Calculated properties

Calculations on Ba3I5Cl (space group Imm2) with r2SCAN+rVV10 yield a net spin moment of 0.00 μB per atom.

Calculations on Cu3Au-type La$_{3}$In with DFT-PBE yield a net spin moment of 0.00 μB per atom.